Simulation summary

Ca$_2$RuPtO$_6$ [C2/m] / vdW-DF-cx / D(E) averaged from about 0.2 eV below to about 0.2 eV above E$_F$ 0.406 states/eV per atom / spin polarization near E$_F$ 10.11 % / largest local spin magnetic moment μ$_{spin}$ 0.928 Bohr magnetons
SrTa2O6 [P-31m], +2.4% biaxial strain in the (10-10) plane, other dimensions held / GLLB-SC (remark: doubtful) / hole effective mass (harmonic mean over directions) 1.735 m0
HfTiRuCo [P4mm] / PBEsol / average volume per atom 14.6 Å3/atom
CaPb2S3 [I4/mmm] / SevenNet-l3i5 (machine-learned potential) / formation energy from the elements -1.07 eV atom⁻¹
tetragonal LaNaK₂F₆ [P4/mbm] / BLYP+D3 / average volume per atom 18.8 Å3/atom
KAuSe2O8 [P-1] / HSE06 (remark: doubtful: it includes the strain energy of another functional's geometry) / formation energy from the elements -0.69 eV atom⁻¹
TiNiGe [P-6m2] / PET-OMat-S (machine-learned potential) / formation energy from the elements -0.58 eV atom⁻¹
CaTiPb$_2$O$_6$ [P4mm], (001)-plane biaxial strain: -0.75% / PET-OMat-S (machine-learned potential) / average volume per atom 15.0 Å3/atom
Ni$_3$In [Pm-3m], applied [001]–[110] shear of +4.5% / OFR2 / net spin moment 0.19 μB per atom
MgZn$_2$SeTe$_2$ [P3m1] / HSE06 / calculated minimum direct energy gap 1.498 eV / hole effective mass (harmonic mean over directions) 0.332 m0
VMnPt4Al2 [P4mm], +2.25% shear strain between [100] and [001] / r2SCAN / net spin moment 0.00 μB per atom
Na$_3$TeF [Pm-3m], (001)-plane biaxial strain: +0.5% / HSE06 (remark: doubtful) / hole effective mass (harmonic mean over directions) 0.764 m0